Calculated properties

compound; space group; case; functional; remark; result
Au1 Ca1 Ga1 Mg1 Zn1; C2; -; DFT-r2SCAN; -; "density 6.413 g/cm³; mean distance to the nearest neighbour 2.717 Å; mean distance from Zn to its 8 nearest neighbours 2.819 Å; mean distance from Mg to its 8 nearest neighbours 2.820 Å"
Mg2 Sr1 Y1; P4/mmm; (110) face, t_film = 8.4 Å; DFT-r2SCAN; -; calculated band gap 0.00 eV
FeGe2; I4/mcm; Sb substituting for Fe, 1 in 8; DFT-HSE06; doubtful: it includes the strain energy of another functional's geometry; substitution energy 2.33 eV
MgLa2VO6; R-3; -; DFT-HSE06; -; calculated band gap 2.80 eV
Sb2 Sc1 Y1; P-3m1; (10-10) face, t_film = 14.5 Å; DFT-r2SCAN; -; work function 4.67 eV
Pd2 Ti3; P4/mmm; -; DFT-PBEsol; -; volume 15.3 Å³/atom
Al1 Pt4 Sc2 Si3; P-4m2; -; r2SCAN+SOC; -; density of states within about 0.4 eV of the Fermi level 0.477 states/eV per atom
Al4 Cr1 Mo1 Ru6; Amm2; -; DFT-PBEsol; -; volume 13.3 Å³/atom
Li4Bi4SeS3; Cm; -; PET-OMAD-S+D3(BJ) (machine-learned potential); -; "highest zone-centre vibration of the computed cell 422.6 cm⁻¹; energy of mixing from LiBiS and LiBiSe in the P21/m structure -4.954 meV/atom"
Mo2 S1 Se1 Te2; Cm; two-dimensional crystal, number of layers: 1; HSE06+D3; doubtful; electron affinity 3.67 eV
Ag1 In2 Ni1; Imm2; (010) face, t_film = 8.6 Å; HISS; doubtful: it includes the strain energy of another functional's geometry; surface energy 0.93 J/m2
Hf1 Te8 Ti1 Zr2; P2/m; two-dimensional crystal, number of layers: 1; r2SCAN+D3(BJ); -; cleavage energy 0.38 J/m2
Al4 Ca1 Ni2 Sc1; Amm2; Y on the Ca site, 1/4 substitution; DFT-r2SCAN; -; density of states within about 0.4 eV of the Fermi level 0.455 states/eV per atom
Cu4 P2 Sc1; R-3m; (11-20) face, t_film = 9.8 Å; DFT-HSE06; doubtful: it includes the strain energy of another functional's geometry; surface energy 1.19 J/m2
Al6 Ti7; R-3m; neutral vacancy on the Ti sublattice (16-fold site), in the titanium-rich limit, using a cell of 52 atoms; DFT-r2SCAN; -; formation energy 2.84 eV
Mg3 Pd1; -; (11-20)-oriented film, t ≈ 12 Å, outermost Mg atoms replaced with Au; DFT-PBEsol; -; work function 4.72 eV